DFT results

crystal; system; functional; remark; Maxwell-averaged electron ionisation rate coefficient ⟨σv⟩ at Te = 2 eV [m³/s]; Maxwell-averaged electron ionisation rate coefficient ⟨σv⟩ at Te = 3 eV [m³/s]; Maxwell-averaged electron ionisation rate coefficient ⟨σv⟩ at Te = 5 eV [m³/s]; Maxwell-averaged electron ionisation rate coefficient ⟨σv⟩ at Te = 10 eV [m³/s]
gaseous Ta(O)H2; name: dihydridooxotantalum; binary-encounter-Bethe (BEB) theory on Hartree-Fock orbitals with an ωB97M-V threshold; "not checked against measurements; Hartree-Fock's electronic state may differ from DFT's"; 2.3e-16; 1.7e-15; 1e-14; 5.1e-14
gaseous SnMe(OMe)3; name: trimethoxo(methyl)tin; binary-encounter-Bethe (BEB) theory on Hartree-Fock orbitals with an ωB97M-V threshold; not checked against measurements; 3.8e-16; 3.1e-15; 2.2e-14; 1.2e-13